Within PBEsol ΔSCF on r2SCAN geometries, Ga on As's site next to interstitial Li in zinc-blende GaAs (F-43m) (charge -1, atom: As with 4 Ga at 2.45 to 2.54 Å and 1 Li at 2.56 Å, 2.6 Å from the defect) (remark: such values missed their lab check; one k-point can split like atoms by about 0.3 eV) is found to have an As 3d BE shift vs. pristine crystal of -0.22 eV.